| crystal | theory | remark | result |
|---|---|---|---|
| Σ = 17 [1-10](223) symmetrical tilt boundary in diamond cubic carbon | r2SCAN | not checked against measurements; a lower structure may exist | work of separation relative to the crystal's relaxed free surfaces 8.16 J/m2 |
| Σ7 (111) twist grain boundary in fcc Au | r2SCAN | not checked against measurements | work of separation relative to the crystal's relaxed free surfaces 1.60 J/m2; work of separation of the perfect crystal along the grain boundary planes 1.76 J/m2 |
| Σ29 (730)[001] symmetric tilt grain boundary in bcc Fe | r2SCAN | not checked against measurements; r2SCAN probably overstates its magnetism | work of separation relative to the crystal's relaxed free surfaces 3.48 J/m2 |
| Σ25 (534)[11-2] symmetric tilt grain boundary in diamond-cubic Si | r2SCAN | not checked against measurements | work of separation relative to the crystal's relaxed free surfaces 2.40 J/m2; work of separation of the perfect crystal along the grain boundary planes 3.24 J/m2 |